ordered Cs0.5Li0.5Zn6Al [#189], (0001) face | r²SCAN+rVV10 | surface energy σ: 0.36 J/m^2
Y2MgCu2 [P4/mbm], (221) surface | r2SCAN meta-GGA | surface energy σ: 1.23 J/m^2